DFT results

Ru(EtCp)2 adsorbed on bare RuAl(110), coverage 1.00 per nm², intact by r2SCAN+rVV10 (remark: partly dissociated, with a bond stretched by over 18%; at best metastable, as a reacted form is lower in r2SCAN+rVV10) => largest change in C-C bond length on adsorption 0.066 Å